First-principles data

Q: What does TASK on r2SCAN geometries give for BAs (F-43m) with Ge on 3.12% of the B sites (1.1×10²¹ cm⁻³) (periodic array of neutral dopants, at the undoped r2SCAN lattice, no spin-orbit coupling) (remark: not checked against measurements)?
A: The electron–dopant scattering potential (rms matrix element × cell volume) for states 0.66 Å⁻¹ apart and 0.01 eV from the band edge is 13 eV Å³.